Relaxed structures from a DFT study of Ga on Al's site in ScAl7N8 (Cm)

They can include metastable forms and reference structures, such as a clean host or a free molecule. Learned potentials proposed many of the starting structures, and made any amorphous part.

A periodic cell (Al27GaN32Sc4, charge -2), relaxed in r2SCAN with forces of up to 0.14 eV/Å left:
64
Lattice="-5.0116 6.3218 5.4805 5.0116 6.3218 -5.4805 -5.0257 6.3218 -5.484" pbc="T T T"
Al -0.092 11.071 -8.191
N -0.687 9.477 -7.436
Al -2.555 9.467 -7.311
Al -2.482 12.666 -7.308
N -0.595 12.67 -7.288
Al -2.535 15.808 -7.327
N 2.336 6.422 -5.526
Sc 4.886 6.363 -5.5
Sc 0.045 9.412 -5.535
N 2.117 9.505 -5.534
Sc -5.026 12.652 -5.474
N -2.955 12.65 -5.475
N -3.168 15.771 -5.54
N -2.992 9.465 -5.427
Al -4.922 9.468 -5.348
Al 2.629 7.986 -4.553
Al -2.41 14.28 -4.571
Al -2.459 7.835 -4.533
N -0.582 7.761 -4.507
N -5.58 10.979 -4.475
Al -2.437 11.074 -4.547
N -0.556 11.101 -4.545
N -5.637 14.33 -4.529
N -5.615 17.29 -4.504
N -5.541 8.023 -4.389
Al 0.02 7.859 -2.76
N 1.928 7.899 -2.754
Al 0.051 11.057 -2.784
Al -4.982 14.28 -2.783
N -3.059 14.275 -2.776
N 1.921 4.759 -2.73
N -3.075 7.925 -2.703
Al -4.986 11.077 -2.707
N -3.067 11.075 -2.732
Al 0.007 4.664 -2.648
N -3.276 4.805 -2.622
Al -4.985 7.942 -2.649
Al -2.294 3.252 -2.011
N -0.572 12.62 -2.025
N -5.566 12.704 -1.955
N -0.632 6.292 -1.944
N -5.663 9.52 -1.891
N -0.554 9.477 -1.871
Al -2.443 12.695 -1.906
Al -2.533 6.323 -1.833
Al -2.46 9.5 -1.824
Al -7.459 12.64 -1.829
N -0.394 3.046 -1.63
Al -4.968 6.301 0.006
N -3.015 6.324 0.019
N -2.945 9.497 0
Al -0.038 9.481 -0.019
Ga -4.868 12.455 0.011
N -8.005 12.592 0.005
Sc -5.072 9.66 0.097
Al -2.441 4.722 0.918
N -5.539 7.773 0.931
Al -2.488 7.929 0.935
Al -2.5 11.097 0.903
Al -7.713 10.997 1.019
N -6.18 10.316 1.646
N -3.063 4.744 2.73
Al -4.961 7.89 2.714
N -3.068 7.886 2.747

A periodic cell (Al27GaN32Sc4, charge -3, net moment 1 μB), relaxed in HSE06:
64
Lattice="-5.0116 6.3218 5.4805 5.0116 6.3218 -5.4805 -5.0257 6.3218 -5.484" pbc="T T T"
Al -0.121 11.074 -8.192
N -0.675 9.465 -7.425
Al -2.547 9.462 -7.29
Al -2.466 12.674 -7.28
N -0.586 12.685 -7.276
N -3.19 15.779 -5.559
N 2.309 6.414 -5.521
Sc 4.857 6.356 -5.5
Sc 0.064 9.413 -5.543
N 2.122 9.508 -5.538
Sc -5.017 12.647 -5.491
N -2.953 12.674 -5.454
N -2.984 9.472 -5.406
Al -4.917 9.465 -5.345
Al 2.624 7.983 -4.556
N -0.545 11.093 -4.556
N -5.629 14.322 -4.554
Al -2.466 7.846 -4.529
N -0.586 7.773 -4.518
N -5.564 10.986 -4.477
Al -2.431 11.09 -4.542
Al -2.383 14.327 -4.548
N -5.637 17.295 -4.507
N -5.543 8.013 -4.389
Al 0.023 7.844 -2.77
N 1.932 7.9 -2.75
Al 0.05 11.058 -2.789
Al -4.978 14.283 -2.803
N -3.062 14.276 -2.769
Al 0.042 4.645 -2.749
N 1.988 4.762 -2.654
N -3.072 7.925 -2.706
Al -4.995 11.078 -2.688
N -3.067 11.077 -2.731
N -3.309 4.83 -2.632
Al -4.983 7.948 -2.644
Al -2.255 3.275 -2.075
N -0.622 6.267 -1.964
N -0.575 12.616 -2.02
N -5.567 12.723 -1.985
N -5.651 9.511 -1.884
N -0.552 9.471 -1.89
Al -2.457 12.697 -1.899
Al -2.529 6.318 -1.844
Al -7.532 9.497 -1.847
Al -2.459 9.499 -1.828
Al -7.448 12.639 -1.828
N -0.354 3.038 -1.622
Al -4.956 6.304 0.008
N -3 6.32 0.015
N -2.926 9.481 -0.02
Al -0.059 9.488 -0.029
Ga -4.951 12.418 0.049
N -8.038 12.619 0.004
Sc -5.067 9.703 0.142
Al -2.425 4.718 0.913
N -5.517 7.769 0.93
Al -2.482 7.931 0.929
Al -2.562 11.084 0.933
Al -7.719 11.005 0.994
N -6.293 10.2 1.723
N -3.061 4.749 2.722
Al -4.953 7.892 2.715
N -3.058 7.882 2.746

A periodic cell (Al27GaN32Sc4, charge -1, net moment 1 μB), relaxed in DD-RSH-CAM:
64
Lattice="-5.0116 6.3218 5.4805 5.0116 6.3218 -5.4805 -5.0257 6.3218 -5.484" pbc="T T T"
Al 0.023 11.04 -8.198
N -0.671 9.505 -7.423
Al -2.538 9.487 -7.323
Al -2.453 12.64 -7.312
N -0.542 12.641 -7.304
Al -2.529 15.806 -7.33
N -3.019 6.333 -5.491
Ga 0.063 6.485 -5.523
Sc 0.011 9.363 -5.507
Al -5.008 9.484 -5.472
N -3.073 9.49 -5.474
N 2.099 9.494 -5.479
N -2.953 12.641 -5.485
N -3.024 15.811 -5.467
Sc -5.02 12.647 -5.447
Al -4.976 15.799 -5.423
Al -2.451 11.062 -4.551
Al -2.455 14.211 -4.55
Al -2.551 7.898 -4.509
Al 2.574 7.923 -4.546
N -5.579 8.002 -4.485
N -5.607 10.961 -4.518
N -0.575 11.121 -4.524
N -5.594 14.317 -4.471
N -5.568 17.275 -4.471
N -0.725 7.886 -4.346
Al -5.007 11.017 -2.764
Al 0.016 11.065 -2.761
N -3.076 4.733 -2.716
Al 0.017 4.785 -2.744
N 1.925 4.76 -2.727
Al -5.007 7.919 -2.717
N -3.12 7.915 -2.678
Al 0.002 7.895 -2.682
N 1.924 7.887 -2.73
N -3.083 11.042 -2.732
Al -4.987 14.235 -2.667
N -3.06 14.234 -2.749
N -5.628 12.583 -1.95
N -0.606 12.641 -1.979
N -0.625 6.32 -1.887
N -5.66 9.478 -1.931
Al -2.485 12.642 -1.862
Al -2.437 3.154 -1.828
N -0.525 3.162 -1.847
Al -2.513 6.324 -1.823
Al -2.441 9.483 -1.809
N -0.527 9.499 -1.777
Al -7.506 12.631 -1.843
Al -4.991 6.307 0.03
N -3.033 6.324 0.029
Sc -5.027 9.524 -0.001
N -2.957 9.483 0.015
N -2.822 12.61 0.02
Sc -0.085 12.632 -0.01
Al -2.464 4.725 0.944
Al -7.486 11.112 0.936
N -5.587 7.827 0.956
Al -2.453 7.92 0.955
Al -2.421 11.025 0.963
N -5.602 11.197 0.979
N -3.101 4.733 2.744
Al -4.986 7.886 2.72
N -3.091 7.896 2.75

A periodic cell (Al27GaN32Sc4, charge -3, net moment 1 μB), relaxed in DD-RSH-CAM:
64
Lattice="-5.0116 6.3218 5.4805 5.0116 6.3218 -5.4805 -5.0257 6.3218 -5.484" pbc="T T T"
Al -0.117 11.072 -8.193
N -0.673 9.465 -7.425
Al -2.544 9.463 -7.291
Al -2.462 12.671 -7.28
N -0.584 12.684 -7.277
N -3.188 15.777 -5.557
N 2.315 6.415 -5.521
Sc 4.857 6.355 -5.499
Sc 0.063 9.421 -5.541
N 2.12 9.508 -5.532
Sc -5.017 12.645 -5.49
N -2.953 12.671 -5.456
N -2.986 9.472 -5.407
Al -4.92 9.465 -5.348
Al 2.628 7.983 -4.556
N -0.548 11.099 -4.553
N -5.629 14.323 -4.556
Al -2.466 7.848 -4.528
N -0.587 7.782 -4.515
N -5.565 10.983 -4.476
Al -2.431 11.089 -4.542
Al -2.386 14.323 -4.547
N -5.638 17.293 -4.506
N -5.542 8.014 -4.391
Al 0.023 7.842 -2.77
Al 0.049 11.06 -2.788
Al -4.981 14.285 -2.807
N -3.063 14.273 -2.77
Al 0.04 4.645 -2.749
N 1.988 4.76 -2.652
N -3.074 7.924 -2.705
N 1.932 7.898 -2.749
Al -4.997 11.075 -2.688
N -3.068 11.076 -2.73
N -3.308 4.829 -2.633
Al -4.984 7.947 -2.649
Al -2.254 3.274 -2.081
N -0.625 6.268 -1.961
N -0.573 12.618 -2.02
N -5.569 12.724 -1.994
N -5.652 9.507 -1.884
N -0.551 9.472 -1.888
Al -2.452 12.697 -1.899
Al -2.532 6.318 -1.843
Al -7.534 9.496 -1.847
Al -2.457 9.498 -1.828
Al -7.448 12.639 -1.829
N -0.357 3.038 -1.623
Al -4.959 6.308 0.011
N -3.002 6.319 0.017
N -2.928 9.479 -0.02
Al -0.057 9.488 -0.026
Ga -4.947 12.435 0.039
N -8.036 12.62 0.005
Sc -5.069 9.697 0.141
Al -2.424 4.717 0.915
N -5.521 7.77 0.932
Al -2.479 7.931 0.929
Al -2.56 11.083 0.933
Al -7.714 11.002 0.996
N -6.293 10.201 1.723
N -3.063 4.748 2.723
Al -4.952 7.892 2.716
N -3.058 7.884 2.745

A periodic cell (Al27GaN32Sc4, charge +1, net moment 1 μB), relaxed in DD-RSH-CAM:
64
Lattice="-5.0116 6.3218 5.4805 5.0116 6.3218 -5.4805 -5.0257 6.3218 -5.484" pbc="T T T"
Al 0.008 11.028 -8.214
N -0.631 9.466 -7.414
Al -2.511 9.468 -7.32
Al -2.431 12.643 -7.305
N -0.521 12.644 -7.302
N -2.966 6.32 -5.478
Ga 0.046 6.314 -5.46
N 2.05 6.322 -5.46
Sc 4.996 6.321 -5.478
Al -4.978 9.481 -5.45
N -3.029 9.48 -5.465
Sc -0.026 9.473 -5.48
N 2.044 9.48 -5.474
N -3.001 12.643 -5.494
N -3.036 15.805 -5.467
Al -4.981 15.807 -5.449
Al -2.502 7.884 -4.524
Al 2.571 7.927 -4.538
N -5.594 8.002 -4.496
N -5.594 10.998 -4.522
Al -2.479 11.08 -4.54
N -0.59 11.149 -4.504
Al -2.479 14.208 -4.541
N -5.592 14.288 -4.52
N -5.594 17.285 -4.492
N -0.618 7.818 -4.428
N -3.099 4.721 -2.719
Al 0.071 4.673 -2.748
N 1.949 4.752 -2.717
Al -5.008 7.94 -2.736
N -3.106 7.925 -2.716
N 1.953 7.895 -2.716
Al 0.081 7.977 -2.735
Al -4.986 11.051 -2.749
N -3.078 11.053 -2.727
Al 0.029 11.096 -2.741
Al -4.984 14.238 -2.748
N -3.078 14.237 -2.727
N -0.677 6.33 -2.065
Al -2.637 6.324 -1.851
N -5.646 9.502 -1.937
N -5.56 12.646 -1.866
Al -2.496 12.645 -1.853
N -0.615 12.644 -1.936
Al -2.449 3.155 -1.819
N -0.526 3.155 -1.81
Al -7.521 9.501 -1.839
Al -2.446 9.49 -1.821
N -0.523 9.494 -1.812
Al -7.469 12.645 -1.829
Al -4.992 6.32 0.034
N -3.013 6.322 0.01
Sc -0.032 6.321 -0.047
Sc -5.025 9.48 -0.007
N -2.956 9.484 0.005
Al -2.464 4.721 0.945
Al -2.461 7.922 0.947
Al -2.44 11.039 0.945
Al -7.506 11.073 0.949
N -5.604 7.811 0.977
N -5.624 11.125 1.032
N -3.077 4.756 2.75
Al -4.985 7.873 2.739
N -3.078 7.891 2.75

A periodic cell (Al27GaN32Sc4, charge -4, net moment 2 μB), relaxed in DD-RSH-CAM with forces of up to 0.11 eV/Å left:
64
Lattice="-5.0116 6.3218 5.4805 5.0116 6.3218 -5.4805 -5.0257 6.3218 -5.484" pbc="T T T"
Al -0.094 11.069 -8.215
N -0.67 9.474 -7.432
Al -2.547 9.468 -7.296
Al -2.461 12.669 -7.285
N -0.579 12.669 -7.29
N -3.195 15.774 -5.555
N -3.077 6.347 -5.477
N 2.384 6.433 -5.507
Sc 4.82 6.357 -5.504
Sc 0.065 9.408 -5.546
N 2.123 9.515 -5.522
Sc -5.01 12.638 -5.488
N -2.946 12.679 -5.459
N -2.977 9.488 -5.407
Al -4.908 9.474 -5.316
N -0.537 11.092 -4.568
N -5.628 14.312 -4.556
N -0.599 7.785 -4.518
Al -2.477 7.859 -4.53
Al 2.641 7.992 -4.544
Al -2.418 11.1 -4.55
Al -2.361 14.353 -4.526
N -5.645 17.285 -4.508
N -5.535 8.024 -4.377
N -5.553 10.995 -4.444
Al 0.025 4.623 -2.755
Al 0.018 7.836 -2.78
Al 0.04 11.063 -2.795
Al -4.993 14.28 -2.806
N -3.081 14.258 -2.754
N -3.283 4.838 -2.66
N 1.979 4.76 -2.657
N -3.072 7.93 -2.697
N 1.923 7.895 -2.749
N -3.042 11.077 -2.748
Al -4.983 7.944 -2.645
Al -4.974 11.077 -2.62
Al -2.254 3.261 -2.07
N -0.628 6.26 -1.965
N -0.576 12.627 -2.039
N -5.611 12.742 -1.997
N -5.676 9.482 -1.906
N -0.551 9.47 -1.89
Al -2.456 12.69 -1.888
Al -2.528 6.318 -1.847
Al -7.539 9.5 -1.84
Al -2.461 9.509 -1.815
Al -7.475 12.643 -1.817
N -0.351 3.038 -1.579
Al -4.95 6.3 -0.001
N -2.993 6.314 0.014
N -2.91 9.471 -0.011
Al -0.058 9.486 -0.022
Ga -4.996 12.38 0.01
Sc -5.1 9.75 0.11
Al -2.412 4.721 0.929
N -5.505 7.756 0.908
Al -2.485 7.932 0.931
Al -7.619 11.019 0.944
Al -2.57 11.087 0.917
N -6.306 10.072 1.773
N -3.078 4.748 2.723
Al -4.965 7.921 2.698
N -3.069 7.896 2.74

A periodic cell (Al27GaN32Sc4, charge -4), relaxed in DD-RSH-CAM with forces of up to 0.15 eV/Å left:
64
Lattice="-5.0116 6.3218 5.4805 5.0116 6.3218 -5.4805 -5.0257 6.3218 -5.484" pbc="T T T"
Al -0.112 11.072 -8.204
N -0.652 9.457 -7.421
Al -2.525 9.463 -7.276
Al -2.445 12.679 -7.256
N -0.569 12.687 -7.273
N -3.195 15.788 -5.571
N -3.081 6.348 -5.49
Sc 4.807 6.343 -5.495
N 2.35 6.424 -5.523
Sc 0.066 9.395 -5.537
N 2.115 9.506 -5.519
Sc -5.008 12.645 -5.497
N -2.978 9.486 -5.393
N -2.942 12.692 -5.435
Al -4.912 9.459 -5.344
Al 2.629 7.978 -4.552
N -0.538 11.09 -4.563
N -5.626 14.327 -4.574
N -0.616 7.766 -4.507
Al -2.493 7.858 -4.527
N -5.563 10.981 -4.485
Al -2.423 11.103 -4.536
Al -2.36 14.368 -4.53
N -5.673 17.286 -4.498
N -5.542 8.017 -4.379
Al 0.073 4.624 -2.798
Al 0.024 7.83 -2.773
Al 0.046 11.06 -2.793
Al -4.969 14.287 -2.824
N -3.058 14.277 -2.769
N -3.299 4.846 -2.658
N -3.071 7.927 -2.704
N 1.932 7.898 -2.744
Al -5.001 11.082 -2.695
N -3.07 11.077 -2.729
N 2.037 4.765 -2.574
Al -4.977 7.949 -2.641
Al -2.243 3.281 -2.095
N -0.622 6.256 -1.968
N -0.581 12.614 -2.034
N -5.572 12.736 -2.049
N -5.644 9.506 -1.896
N -0.554 9.472 -1.894
Al -2.467 12.699 -1.891
Al -2.527 6.314 -1.849
Al -7.522 9.506 -1.844
Al -2.459 9.501 -1.827
Al -7.443 12.641 -1.823
N -0.343 3.023 -1.609
Al -4.942 6.302 0.005
N -2.988 6.314 0.018
N -2.928 9.473 -0.03
Al -0.063 9.504 -0.026
Sc -5.072 9.711 0.144
Ga -5.106 12.361 0.083
Al -2.42 4.713 0.914
N -5.499 7.76 0.927
Al -2.474 7.937 0.922
Al -7.635 11.026 0.935
Al -2.639 11.096 0.966
N -6.33 10.111 1.757
N -3.065 4.75 2.718
Al -4.945 7.894 2.718
N -3.048 7.892 2.74

A periodic cell (Al27GaN32Sc4), relaxed in HSE06 with forces of up to 0.15 eV/Å left:
64
Lattice="-5.0116 6.3218 5.4805 5.0116 6.3218 -5.4805 -5.0257 6.3218 -5.484" pbc="T T T"
Al 0.019 11.044 -8.21
N -0.64 9.479 -7.42
Al -2.525 9.48 -7.324
Al -2.449 12.642 -7.306
N -0.534 12.643 -7.303
Al -2.525 15.803 -7.324
Ga 0.037 6.321 -5.463
N 2.046 6.321 -5.468
Al -4.992 9.48 -5.459
N -3.045 9.482 -5.469
Sc -0.013 9.48 -5.482
N 2.061 9.477 -5.479
N -2.959 12.641 -5.48
Al -4.992 15.804 -5.46
N -3.045 15.802 -5.468
N -0.611 7.835 -4.469
Al -2.488 7.889 -4.535
Al 2.563 7.921 -4.531
N -5.594 7.997 -4.491
N -5.61 10.965 -4.503
Al -2.473 11.072 -4.541
N -0.59 11.153 -4.498
Al -2.472 14.211 -4.542
N -5.609 14.319 -4.504
N -5.596 17.287 -4.49
N -3.087 4.724 -2.719
Al 0.027 4.753 -2.722
N 1.937 4.755 -2.726
Al -4.992 7.919 -2.73
N -3.086 7.915 -2.718
Al 0.027 7.886 -2.723
N 1.937 7.885 -2.726
Al -4.996 11.038 -2.745
N -3.084 11.048 -2.727
Al 0.027 11.077 -2.739
Al -4.994 14.246 -2.747
N -3.083 14.237 -2.728
N -0.627 6.32 -1.933
N -5.651 9.483 -1.937
N -5.559 12.643 -1.871
Al -2.5 12.642 -1.854
N -0.619 12.642 -1.948
Al -2.44 3.158 -1.825
N -0.526 3.154 -1.82
Al -2.515 6.32 -1.842
Al -2.44 9.483 -1.826
N -0.526 9.485 -1.821
Al -7.47 12.642 -1.837
Al -4.987 6.319 0.026
N -3.034 6.319 0.016
Sc -0.005 6.319 0.003
Sc -5.023 9.486 0.001
N -2.949 9.484 0.001
N -7.979 12.642 -0.007
Sc -0.02 12.642 -0.004
Al -2.466 4.725 0.943
Al -2.465 7.914 0.942
Al -2.45 11.042 0.948
Al -7.5 11.074 0.945
N -5.6 7.809 0.981
N -5.622 11.129 1.013
Al -4.983 7.885 2.741
N -3.079 4.749 2.753
N -3.078 7.891 2.751

A periodic cell (Al27GaN32Sc4, charge -1, atomic moments summing to 0.6 μB), relaxed in HSE06:
64
Lattice="-5.0116 6.3218 5.4805 5.0116 6.3218 -5.4805 -5.0257 6.3218 -5.484" pbc="T T T"
Al 0.025 11.04 -8.195
N -0.672 9.501 -7.425
Al -2.538 9.486 -7.323
Al -2.453 12.639 -7.312
N -0.541 12.64 -7.304
Al -2.529 15.806 -7.328
N -3.021 6.334 -5.493
Ga 0.07 6.491 -5.525
Sc 0.009 9.358 -5.505
Al -5.008 9.484 -5.476
N -3.075 9.49 -5.475
N 2.102 9.492 -5.48
N -2.949 12.641 -5.484
N -3.023 15.812 -5.466
Sc -5.019 12.646 -5.445
Al -4.973 15.8 -5.425
Al -2.451 11.06 -4.551
Al -2.558 7.897 -4.511
Al 2.572 7.921 -4.545
N -5.579 8.004 -4.484
N -5.609 10.958 -4.516
N -0.574 11.124 -4.524
Al -2.457 14.213 -4.55
N -5.595 14.319 -4.472
N -5.569 17.273 -4.468
N -0.731 7.88 -4.343
Al -5.004 11.019 -2.762
Al 0.017 11.063 -2.762
N -3.074 4.733 -2.716
Al 0.018 4.786 -2.744
N 1.925 4.76 -2.725
Al -5.007 7.917 -2.715
N -3.119 7.915 -2.678
Al 0.004 7.895 -2.68
N 1.925 7.886 -2.729
N -3.082 11.041 -2.732
Al -4.987 14.234 -2.67
N -3.061 14.233 -2.747
N -0.607 12.641 -1.984
N -0.625 6.319 -1.887
N -5.66 9.478 -1.932
N -5.626 12.586 -1.948
Al -2.486 12.641 -1.862
Al -2.438 3.154 -1.828
N -0.524 3.163 -1.85
Al -2.512 6.324 -1.822
Al -2.441 9.482 -1.81
N -0.525 9.499 -1.777
Al -7.506 12.631 -1.842
Al -4.989 6.307 0.028
N -3.033 6.324 0.029
Sc -5.027 9.529 -0.001
N -2.955 9.483 0.014
N -2.822 12.61 0.019
Sc -0.088 12.631 -0.012
Al -2.467 4.726 0.944
Al -7.487 11.114 0.936
N -5.587 7.827 0.955
Al -2.454 7.918 0.954
Al -2.424 11.025 0.964
N -5.601 11.208 0.976
N -3.1 4.734 2.745
Al -4.986 7.888 2.72
N -3.09 7.895 2.75

A periodic cell (Al27GaN32Sc4, charge -2), relaxed in HSE06 with forces of up to 0.14 eV/Å left:
64
Lattice="-5.0116 6.3218 5.4805 5.0116 6.3218 -5.4805 -5.0257 6.3218 -5.484" pbc="T T T"
Al -0.033 11.044 -8.193
N -0.658 9.469 -7.419
Al -2.532 9.479 -7.346
Al -2.458 12.646 -7.328
N -0.556 12.654 -7.306
Al -2.527 15.801 -7.317
N 2.562 6.447 -5.519
Sc 4.822 6.352 -5.505
Sc -0.005 9.384 -5.492
N -2.996 9.466 -5.473
N 2.071 9.485 -5.47
Sc -5.001 12.642 -5.454
N -2.932 12.638 -5.491
N -3.137 15.763 -5.512
Al -4.932 9.487 -5.416
Al -2.482 7.811 -4.557
Al -2.44 11.063 -4.559
N -0.562 11.107 -4.554
Al -2.439 14.246 -4.574
N -0.592 7.7 -4.508
Al 2.671 7.975 -4.521
N -5.584 10.968 -4.489
N -5.612 14.315 -4.526
N -5.578 17.262 -4.483
N -5.494 8.065 -4.412
N 1.914 4.759 -2.752
Al 0.029 7.842 -2.762
N -3.057 11.059 -2.751
Al 0.055 11.054 -2.792
N -3.071 14.25 -2.756
Al -5.004 14.252 -2.773
Al -0.018 4.712 -2.673
Al -4.959 7.943 -2.675
N -3.054 7.901 -2.713
N 1.944 7.887 -2.745
Al -4.989 11.074 -2.693
N -3.183 4.73 -2.63
N -0.549 12.625 -2.064
N -5.649 12.693 -1.99
N -0.619 6.311 -1.894
N -5.66 9.499 -1.908
N -0.524 9.47 -1.881
Al -2.424 12.664 -1.891
Al -2.43 3.165 -1.825
Al -2.513 6.306 -1.826
Al -2.429 9.483 -1.843
Al -7.517 12.646 -1.841
N -0.509 3.106 -1.738
Al -4.982 6.323 0.015
N -3.028 6.313 0.025
N -2.869 9.458 -0.021
Al -0.024 9.472 -0.011
Sc -4.982 9.658 0.031
Ga -4.939 12.347 -0.006
N -8.062 12.609 -0.021
Al -2.444 4.725 0.94
N -5.571 7.827 0.929
Al -2.461 7.912 0.932
Al -2.491 11.102 0.859
Al -7.696 11.023 0.983
N -5.949 10.858 1.277
N -3.069 4.728 2.732
Al -4.976 7.898 2.695
N -3.09 7.912 2.729

A periodic cell (Al27GaN32Sc4, charge +1, atomic moments summing to 0.8 μB), relaxed in HSE06 with forces of up to 0.12 eV/Å left:
64
Lattice="-5.0116 6.3218 5.4805 5.0116 6.3218 -5.4805 -5.0257 6.3218 -5.484" pbc="T T T"
Al 0.016 11.035 -8.202
N -0.626 9.47 -7.391
Al -2.515 9.477 -7.325
Al -2.436 12.643 -7.308
N -0.526 12.644 -7.302
N 2.052 6.323 -5.463
Sc -0.037 9.447 -5.451
Al -4.975 9.486 -5.46
N -3.016 9.478 -5.463
N 2.033 9.475 -5.474
N -2.994 12.642 -5.496
N -3.039 15.801 -5.469
Al -4.98 15.81 -5.446
Al -2.547 7.874 -4.522
Al 2.577 7.926 -4.536
N -5.585 8.006 -4.498
N -5.6 10.99 -4.526
Al -2.478 11.088 -4.542
N -0.583 11.142 -4.51
Al -2.48 14.206 -4.544
N -5.597 14.299 -4.514
N -5.595 17.282 -4.48
N -0.639 7.753 -4.385
Al 0.05 4.712 -2.756
Al -4.991 11.052 -2.757
N -3.091 4.721 -2.72
N 1.941 4.756 -2.72
Al -5.009 7.933 -2.729
N -3.106 7.934 -2.712
N 1.964 7.901 -2.721
Al 0.096 7.975 -2.684
N -3.082 11.057 -2.731
Al 0.034 11.099 -2.74
Al -4.985 14.245 -2.749
N -3.081 14.239 -2.728
N -0.664 6.356 -2.068
Al -2.592 6.328 -1.864
N -5.645 9.504 -1.944
Al -2.497 12.648 -1.858
N -0.62 12.649 -1.945
N -5.561 12.652 -1.864
Al -2.451 3.156 -1.821
N -0.528 3.167 -1.813
Al -7.52 9.505 -1.838
Al -2.447 9.499 -1.821
N -0.525 9.511 -1.809
Al -7.476 12.649 -1.835
Sc -0.036 6.33 -0.052
Al -4.979 6.317 0.024
N -3.009 6.32 0.003
Sc -5.02 9.46 -0.013
N -2.948 9.484 0.004
N -7.982 12.637 -0.003
Ga -4.952 12.601 0.003
Sc -0.022 12.637 -0.001
Al -2.469 4.722 0.942
Al -2.463 7.919 0.945
Al -7.506 11.067 0.945
N -5.604 7.798 0.981
Al -2.443 11.037 0.951
N -5.623 11.109 1.003
N -3.075 4.759 2.747
Al -4.985 7.885 2.741
N -3.077 7.897 2.75

A periodic cell (Al27GaN32Sc4, charge +2), relaxed in HSE06 with forces of up to 0.12 eV/Å left:
64
Lattice="-5.0116 6.3218 5.4805 5.0116 6.3218 -5.4805 -5.0257 6.3218 -5.484" pbc="T T T"
Al 0.025 11.05 -8.173
Al -2.502 9.47 -7.335
N -0.602 9.473 -7.35
Al -2.426 12.645 -7.298
N -0.532 12.644 -7.304
N -2.964 9.431 -5.458
N 1.971 9.432 -5.489
Al -4.961 9.468 -5.479
N -2.93 12.644 -5.476
Al -4.961 15.82 -5.48
N -2.963 15.858 -5.458
Sc -0.1 9.322 -5.41
Sc -5.007 12.645 -5.36
Al -2.437 11.062 -4.56
N -0.551 11.085 -4.554
Al -2.438 14.226 -4.56
Al -2.637 7.785 -4.526
Al 2.602 7.945 -4.52
N -5.565 8.01 -4.478
N -5.633 10.91 -4.526
N -5.633 14.38 -4.527
N -5.565 17.279 -4.479
N -0.695 5.458 -4.351
N -0.695 7.188 -4.351
Al -4.986 10.995 -2.798
N -3.078 11.047 -2.763
Al 0.061 11.06 -2.782
N -3.078 14.242 -2.763
Al -4.986 14.294 -2.799
N -3.082 4.746 -2.701
N 1.939 4.759 -2.728
Al -4.987 7.918 -2.692
N -3.082 7.898 -2.702
N 1.938 7.887 -2.729
Al 0.052 4.842 -2.601
Al 0.052 7.804 -2.601
N -5.562 12.645 -1.986
Al -2.429 12.645 -1.971
N -0.582 12.645 -2.048
N -0.53 3.179 -1.867
Al -7.515 9.497 -1.855
N -5.615 9.494 -1.869
N -0.531 9.467 -1.867
Al -7.507 12.645 -1.874
Al -2.468 3.157 -1.831
Al -2.519 6.323 -1.779
N -0.628 6.323 -1.767
Al -2.47 9.488 -1.832
Ga -4.707 12.644 -0.308
N -8.109 12.645 -0.082
N -2.822 12.645 -0.051
Sc -0.131 12.644 -0.055
Al -4.98 6.323 0.014
N -3.049 6.322 0.043
N -3.041 9.535 -0.009
Sc -5.112 9.646 0.07
Al -2.499 4.7 0.915
N -5.563 7.883 0.926
Al -2.499 7.945 0.914
Al -2.41 11.022 0.96
Al -7.649 11.183 0.955
N -3.059 4.735 2.731
Al -4.951 7.907 2.698
N -3.059 7.91 2.731

A periodic cell (Al27GaN32Sc4, charge -4), relaxed in HSE06:
64
Lattice="-5.0116 6.3218 5.4805 5.0116 6.3218 -5.4805 -5.0257 6.3218 -5.484" pbc="T T T"
Al -0.132 11.078 -8.194
N -0.654 9.454 -7.425
Al -2.525 9.459 -7.267
N -0.567 12.698 -7.265
Al -2.444 12.687 -7.243
N -3.206 15.794 -5.577
Sc 4.817 6.347 -5.501
N 2.309 6.411 -5.518
Sc 0.069 9.388 -5.541
N 2.126 9.506 -5.531
Sc -5.01 12.644 -5.492
N -2.977 9.474 -5.389
N -2.941 12.704 -5.424
Al -4.911 9.457 -5.35
Al 2.618 7.973 -4.552
N -0.54 11.088 -4.566
N -5.628 14.338 -4.583
Al -2.48 7.846 -4.526
N -0.602 7.752 -4.508
N -5.558 10.97 -4.485
Al -2.428 11.103 -4.541
Al -2.358 14.384 -4.527
N -5.67 17.291 -4.497
N -5.549 8.014 -4.383
Al 0.086 4.626 -2.823
Al 0.027 7.827 -2.769
Al 0.049 11.058 -2.797
Al -4.971 14.289 -2.834
N -3.061 14.284 -2.762
N -3.07 7.925 -2.705
N 1.935 7.899 -2.741
Al -5.002 11.086 -2.683
N -3.069 11.077 -2.732
N -3.315 4.847 -2.644
N 2.061 4.77 -2.56
Al -4.977 7.951 -2.641
Al -2.246 3.286 -2.086
N -5.586 12.741 -2.085
N -0.618 6.247 -1.973
N -0.588 12.612 -2.037
N -5.647 9.507 -1.892
N -0.553 9.472 -1.907
Al -2.477 12.7 -1.892
Al -2.523 6.314 -1.847
Al -7.525 9.506 -1.846
Al -2.459 9.502 -1.832
Al -7.435 12.643 -1.834
N -0.34 3.029 -1.622
Al -4.94 6.302 0.008
N -2.987 6.315 0.018
N -2.912 9.474 -0.034
Al -0.074 9.508 -0.04
N -8.077 12.649 -0.01
Ga -5.041 12.343 0.11
Sc -5.053 9.722 0.155
Al -2.415 4.714 0.915
N -5.497 7.764 0.929
Al -2.476 7.937 0.927
Al -7.689 11.021 0.956
Al -2.641 11.086 0.983
N -6.347 10.129 1.742
N -3.065 4.75 2.715
Al -4.947 7.896 2.716
N -3.053 7.892 2.746
